[r²SCAN+rVV10] Ba6AuBi2I3 (#12): energy above hull = 29 meV/atom, cohesive energy = 3.65 eV/atom, density = 5.67 g/cm³, formation energy with spin-orbit coupling = -1.418 eV/atom
[r²SCAN] TbRu3B2 (#191): mean Bader basin volume (Tb) = 15.3 Å³, mean Bader basin volume (Ru) = 15.7 Å³, mean Bader basin volume (B) = 8.0 Å³
[r²SCAN+rVV10] BaMgS2 (#59): elastic constant (C11) = 73.9 GPa, elastic constant (C12) = 39.0 GPa, elastic constant (C13) = 36.8 GPa, elastic constant (C22) = 111 GPa, elastic constant (C23) = 27.6 GPa, elastic constant (C33) = 106 GPa
[r²SCAN] Pd3Au2Zn4 (#12): elastic constant (C11) = 202 GPa, elastic constant (C12) = 144 GPa, elastic constant (C13) = 104 GPa, elastic constant (C22) = 205 GPa, elastic constant (C23) = 120 GPa, elastic constant (C33) = 219 GPa
[r²SCAN] Zr3FeGa3Ge2 (P-62m): states at the Fermi level = 0.53 per eV per atom
[r²SCAN+rVV10] C10H12ClNO3S (#2): hole mass (at 15° from the normal to the ac plane) = 9.9 m_e, hole mass (at 13° from c) = 16 m_e, hole mass (at 18° from a) = 32 m_e
[r²SCAN] Mn2Co2Ni2InAl (P-4m2): mean Bader basin volume (Mn) = 11.2 Å³, mean Bader basin volume (Co) = 14.2 Å³, mean Bader basin volume (Ni) = 14.5 Å³, mean Bader basin volume (In) = 15.3 Å³, mean Bader basin volume (Al) = 6.2 Å³
[HSE06] RbK2Br3 (#164): theoretical least direct gap = 5.61 eV, theoretical band gap with spin-orbit coupling = 5.44 eV, theoretical least direct gap with spin-orbit coupling = 5.44 eV
[r²SCAN] BaLaTcN4 (P21/m): electrons per atom (filled shells, Tc 4d) = 4.6, band centre from the valence band top (filled shells, Tc 4d) = -3.91 eV, electrons per atom (filled shells, N 2p) = 4.0, band centre from the valence band top (filled shells, N 2p) = -1.82 eV
[r²SCAN+rVV10] CaIn2Sb (#119): electrons per atom (filled shells, Sb 5p) = 3.6, band centre from the Fermi level (filled shells, Sb 5p) = -2.60 eV
[r²SCAN] KNaReH9 (#62): volume = 10.3 Å³/atom
[r²SCAN] CrNpO4(OH)2 (#2): site moments (Cr) = 2.25 μB, site moments (Np) = 0.36 μB
[r²SCAN] SrMg3Pd (Pm-3m): formation energy = -0.30 eV/atom
[r²SCAN] Sc2HfCu4Ge4 (#71): plasma frequency = 3.29 eV, rms Fermi velocity = 4.93 ×10⁵ m/s, resistivity times mean free path = 25.4 ×10⁻¹⁶ Ω m², lowest plasma frequency = 2.51 eV, highest plasma frequency = 3.68 eV, resistivity times mean free path along best axis = 21.1 ×10⁻¹⁶ Ω m²
[r²SCAN] Cs2HgB9Se9 (P-1): theoretical band gap = 2.29 eV
[r²SCAN] Ca2Ir2InGa3 (Cm): permittivity at 633 nm (ε1) = -7.3, permittivity at 633 nm (ε2) = 15
[r²SCAN+U+rVV10] Cu(BF4)2 (C2/m): magnetisation = 0.093 T
[r²SCAN] LaAgSn (#62): resistivity times mean free path along worst axis = 95.1 ×10⁻¹⁶ Ω m²
[r²SCAN+rVV10 shifted to the HSE06 gap] FrSn2Cl5 (#140): refractive index at long wavelengths = 2.01, electronic permittivity = 4.03, refractive index at 589 nm = 2.08, birefringence at long wavelengths = 0.063, birefringence at 589 nm = 0.088, Abbe number = 17
[r²SCAN+rVV10] K3Ac3PuSe8 (R-3m): field gradient Vzz (K) = -0.85 ×10²¹ V/m², field gradient's asymmetry (K) = 0.51, quadrupole coupling size (K) = 1.23 MHz, highest NQR line (K) = 0.643 MHz, field gradient Vzz (Ac) = 15.5 ×10²¹ V/m², field gradient's asymmetry (Ac) = 0.35
[r²SCAN] Ca3Au2Zn2As4 (#164): permittivity at 633 nm (ε1) = 17, permittivity at 633 nm (ε2) = 4.3
[r²SCAN] CaLaY4 (#12): states at the Fermi level per eV per atom of its element (Ca 3d) = 0.44, states at the Fermi level per eV per atom of its element (La 5d) = 0.98, states at the Fermi level per eV per atom of its element (La 4f) = 0.089, states at the Fermi level per eV per atom of its element (Y 4d) = 0.86
[r²SCAN] AgMg(SO4)2 (P-1): net magnetic moment = 0.00 μB/atom
[r²SCAN] YCoSn (C2/m) (remark: With all its spins parallel, the crystal lies 5.8 meV per spin above this order in r2SCAN, which is far less than in the model. So its spins don't follow the model, and none of these values can be relied on): Curie Weiss temperature = -95 K
[r²SCAN+U] Rb2UBr5 (#62): net magnetic moment = 0.38 μB/atom
[r²SCAN] Dy2Be2GeO7 (#113): electrons per atom (filled shells, O 2p) = 5.0, band centre from the valence band top (filled shells, O 2p) = -2.09 eV
[r²SCAN] SrPt3Al9 (R32): bulk modulus = 113 GPa
[r²SCAN] WSb2O6 (#2): gap slope with pressure = -76.9 meV/GPa, theoretical gap slope with log volume = 4.15 eV, theoretical least direct gap slope with log volume = 4.12 eV, hydrostatic bulk modulus = 54.0 GPa
[r²SCAN] NiAu2Ga2 (#11): permittivity at 633 nm (ε1) = -8.4, permittivity at 633 nm (ε2) = 22
[r²SCAN] Sc9In3O2 (P-3m1): mean Bader charge (Sc) = 1.20 e, mean Bader charge (In) = -2.41 e, mean Bader charge (O) = -1.61 e
[r²SCAN] ScTaCo4 (#216): plasma frequency = 3.02 eV, rms Fermi velocity = 2.77 ×10⁵ m/s, resistivity times mean free path = 16.2 ×10⁻¹⁶ Ω m², spin polarisation of current = 41 %
[r²SCAN] W3Mo (Cm): elastic constant (C44) = 142 GPa, elastic constant (C55) = 139 GPa, elastic constant (C66) = 174 GPa, elastic constant (C15) = 0.1 GPa, elastic constant (C25) = -0.2 GPa, elastic constant (C35) = -0.1 GPa